Simulation summary

Compound  Space group  System  Theory  Result  experiment
BiInSe<sub>2</sub>  C2/m  -  HSE06  computed E<sub>g</sub> (with SOC) 0.00 eV  -
C<sub>6</sub>H<sub>8</sub>KN<sub>5</sub>O<sub>2</sub>  C2/c  -  r²SCAN+rVV10  Bader partial charge averaged over K sites 0.88 e; Bader partial charge averaged over C sites 0.35 e; Bader partial charge averaged over O sites -1.29 e; Bader partial charge averaged over N sites -0.63 e; Bader partial charge averaged over H sites 0.35 e  -
CaMnO<sub>2</sub>  Pmmn  -  r²SCAN+U shifted to the HSE06 gap  long-wavelength refractive index 1.94; electronic dielectric constant 3.78; optical constant n at 589 nm 1.98; double refraction at long wavelengths 0.024; Δn(589 nm) 0.029; reciprocal dispersive power 34  -
B1 MnO  -  -  r²SCAN+U  K<sub>0</sub> 161 GPa  bulk modulus = 151.6 GPa (rock salt, 280 K, adiabatic, pulse ultrasonics)
La<sub>4</sub>RhPSe<sub>2</sub>  P2/m  -  r²SCAN+rVV10  heat of formation -1.75 eV per atom  -
Hf<sub>6</sub>ZrIn  Amm2  -  r2SCAN  mean atomic volume 22.2 Å³/atom  -
TaRh<sub>4</sub>Pt<sub>2</sub>  P1  -  r2SCAN  5d-projected local density of states at the Fermi level per eV per tantalum atom 0.43; 4d-projected local density of states at the Fermi level per eV per rhodium atom 1.01; 5d-projected local density of states at the Fermi level per eV per platinum atom 0.55  -
ScIrAs  P-62m  -  r2SCAN  mean atomic volume 16.4 Å³/atom  -
Sc6C2S  P-31m  -  r2SCAN  K<sub>0</sub> 79 GPa  -
Ce<sub>2</sub>H<sub>2</sub>ICl<sub>3</sub>  P3m1  -  HSE06  computed bandgap energy 4.01 eV  -
orthorhombic Ir2 Nb1 Sb2 Sc1  Pmn2$_1$  121Sb Mössbauer spectrum  r2SCAN  average isomer shift relative to InSb 2.65 mm/s  -
soddyite (U<sub>2</sub>SiO<sub>8</sub>·2H<sub>2</sub>O)  -  -  r2SCAN  n(U 6d) per atom summed over filled states 1.7; normalized first moment of the occupied U 6d projected density of states about the VBM -3.30 eV; n(U 5f) per atom summed over filled states 2.6; normalized first moment of the occupied U 5f projected density of states about the VBM -1.77 eV; n(H 1s) per atom summed over filled states 0.3; normalized first moment of the occupied H 1s projected density of states about the VBM -7.33 eV  -